First-principles data

r2SCAN predicts that Ga substituting for Zn in Sc2TiZnN (P2/m) (1 in 6) has a substitution energy of -0.9 eV.
TPSS gives P substituting for Mg in rock-salt MgSe (Fm-3m) (1 in 16) (remark: doubtful: it includes the strain energy of another functional's geometry) a substitution energy of 4.6 eV.